Computed values

porous organosilicate glass (SiCOH) with two methyl groups to three Si (modelled as Si27C18O45H54), reaction Si-O + HF → Si-F + H-O of one molecule with one Si-O bond, mean over 3 typical bonds
functional: rev-vdW-DF2 on r2SCAN+rVV10 geometries
remark: barely checked against measurements; the glass is a bond-switching model; probably about 0.2 eV too low, to judge by coupled cluster on molecules
energy of the transition state with respect to the separated reactants (free molecule and glass): 0.90 eV
barrier height from the molecule's lowest-energy configuration adjacent to the bond: 1.32 eV

vapor-phase ligand metathesis of WOF4 with AlH3 giving WH(O)F3 and AlH2F
functional: ωB97X-D3(BJ)
newly formed W–H bond distance in product 1: 1.71 angstrom
Mayer bond index for the W-H bond formed in the first product: 0.94
Hirshfeld atomic charge of tungsten in product 1: 0.90 e
r(Al–F) for the bond formed in the second product: 1.66 angstrom
Mayer's bond order for the new aluminum-fluorine bond in the second-listed product: 1.08
Hirshfeld partial charge q(Al) in the second product: 0.61 e

CCCHCO/Co(0001)
functional: rev-vdW-DF2
remark: this method missed its lab check
formation energy w.r.t. CH4(g) + H2O(g) + H2(g): 5.54 eV

single gas-phase pair of neutral Mg and Ba atoms, lowest electronic state found, head-on collision, by centre-of-mass energy
functional: scalar-relativistic ωB97M-V
remark: not checked against measurements
closest-approach distance at 1 eV: 2.973 angstrom
closest-approach distance at 3 eV: 2.355 angstrom
closest-approach distance at 10 eV: 1.824 angstrom
closest-approach distance at 30 eV: 1.455 angstrom
closest-approach distance at 100 eV: 1.069 angstrom
closest-approach distance at 300 eV: 0.787 angstrom

surface reaction Ta(NH)Br(a) → Ta(NH)(a) + Br(a) on the N termination of ε-TaN(10-11)
functional: optB88-vdW//rev-vdW-DF2
remark: this method puts whole depositions too far uphill
Δ_rE for separately adsorbed species: 0.15 eV

reaction Mo(PhMe)2(g) + 14 H2O2(g) → Mo(s) + 14 CO2(g) + 22 H2(g)
functional: RPBE//rev-vdW-DF2
remark: this method missed its lab check, putting depositions too far uphill
ΔE_elec of reaction: -37.83 eV
Gibbs free energy change at 200 °C for gaseous reactants and products each at 1 bar: -53.78 eV
Gibbs free energy change at 300 °C for gaseous reactants and products each at 1 bar: -56.24 eV
Gibbs free energy change at 400 °C for gaseous reactants and products each at 1 bar: -58.74 eV

bare (110) face of tungsten, methoxo(methyl)bis(methylcyclopentadienyl)hafnium adsorbed on a full inhibitor layer of acetylacetone (enol) (bound by Hacac → C5H7O2* + ½ H2; 2.7 per nm²), less one molecule per cell,, 1.48 nm² cell
functional: r2SCAN+rVV10
minimum interatomic distance between C of the adsorbed molecule and W of the substrate surface: 2.17 angstrom
vertical distance of the precursor's Hf above the undisturbed layer's highest heavy atom: 1.1 angstrom
Q_Bader(adsorbate): -0.94 e

wet-etch step in which aqueous HF2⁻ breaks the Ge-Si bond of the SiGe cluster model GeHF2-SiH3, 3 further explicit waters, etchant at 1 mol/L, an alternative to the lowest path found, associative path
functional: PBE0-D3(BJ)/SMD//B3LYP-D4
remark: this method missed its lab check; rough, as a constrained structure stands in for a saddle; ωB97M-V's barriers for Ge and SiGe are far above those from measured etch rates
Gibbs energy of activation at 25 °C taken as the largest increase from the reactants or any preceding minimum: 148.9 kJ/mol

RuO4 adsorbed on diamond(100)-(2×1), with one H on each dimer atom, coverage 0.99 per nm², intact
functional: RPBE-D3//r2SCAN+rVV10
remark: not checked against measurements; the gap nearly closes, so it's sensitive to the cell and method
electronic adsorption energy ΔE_ads, exothermic negative: -0.46 eV

F on O's site in amorphous InGaZnO4 (cooled at 270 K/ps), at an O site originally bonded to Ga at 1.90 Å, Zn at 1.98 Å, Zn at 2.05 Å, In at 2.19 Å, Fermi level at the conduction band minimum, against ½F2 and ½O2
functional: DD-PBE0
remark: a learned potential made the glass; not checked against measurements; one site in one model; includes a lasting rearrangement of the glass
defect formation energy E^f[X^q] for q = -1: 0.26 eV

SiMe3(NHSiMe3) adsorbed on bare Pt(111), coverage 0.94 per nm², reacted: split into Si2C5H16N (on Pt) and CH3 (on Pt), 1 Si-C bond opened
functional: vdW-DF2
remark: the same calculation in r2SCAN+rVV10 missed its lab check; other products may be lower
E_ads for reactive adsorption from the gas phase (negative if exothermic): -1.30 eV

4H-SiC (P63mc), vacancy of Si, in its lowest form at each charge
functional: DFT-HSE06
remark: its two charges lie on unlike sites or axes; not checked against measurements
ε(-1/-2) − E_VBM at ΔV/V = -1.5% (hydrostatic): 2.416 eV
ε(-1/-2) − E_VBM at ΔV/V = +1.5% (hydrostatic): 2.366 eV
defect level E(-1/-2) − E_v, (001) biaxial strain of -2%: 2.257 eV
defect level E(-1/-2) − E_v, (001) biaxial strain of +2%: 2.313 eV
(-1/-2) charge transition level above the VBM at -1% strain under uniaxial stress along [100], most favorable defect orientation: 2.314 eV
(-1/-2) charge transition level above the VBM at +1% strain under uniaxial stress along [100], most favorable defect orientation: 2.359 eV

glassy phosphosilicate network of composition Si32P4O74 with 0.125 P atoms per Si, reaction P=O + HF → P(F)-OH of one molecule with one P=O bond, at one 1.45 Å bond picked for a low transition state, with the attacked P bonded to 4 O, and the double bond's O to 1 P, with the molecule beside it, before it reacts
functional: r2SCAN+rVV10
remark: the glass is a bond-switching model
Bader charge on the attacked P atom: 3.80 e
AIM charge on the O of the double bond: -1.46 e
AIM charge on the fluorine atom from the reactant molecule: -0.82 e
net Bader charge on the transferring H: 0.74 e

an isolated pair of neutral Al and Ge atoms, lowest electronic state found, relative to the separate atoms
functional: scalar-relativistic CCSD(T)
remark: not checked against measurements
interatomic potential at 0.5 Å: 828.8 eV
interatomic potential at 0.6 Å: 486.2 eV
interatomic potential at 0.7 Å: 281.8 eV
interatomic potential at 0.8 Å: 166.0 eV
interatomic potential at 0.9 Å: 102.2 eV
interatomic potential at 1 Å: 65.85 eV

Mo(NH3)I* → MoI* + NH3* on the Mo/N-terminated β-Mo2N(001) surface
functional: harmonic transition-state theory on RPBE//rev-vdW-DF2
log10 k_f(200 °C) in s⁻¹: 3.4
log10 k_f(300 °C) in s⁻¹: 5.1
log10 k_f(400 °C) in s⁻¹: 6.2

bare Si(100), with buckled dimers (p(2×2)), one impact of a neutral 50 eV Ar atom, incident along the normal, aimed at a point 0.1 Å from the middle of the widest gap between the top atoms, on a line that passes 2.00 Å from Si 1.4 Å below the top and 0.10 Å from Si 2.7 Å below the top, slab at 0 K, depths below the host's highest atom, negative above it
functional: r2SCAN molecular dynamics
remark: one trajectory, not a mean
distance from the projectile to the nearest atom at 0.8 fs: 3.79 angstrom
distance from the projectile to the nearest atom at 5 fs: 3.46 angstrom
distance from the projectile to the nearest atom at 9.2 fs: 3.06 angstrom
distance from the projectile to the nearest atom at 13.4 fs: 2.61 angstrom
distance from the projectile to the nearest atom at 17.7 fs: 2.26 angstrom
distance from the projectile to the nearest atom at 22.3 fs: 1.66 angstrom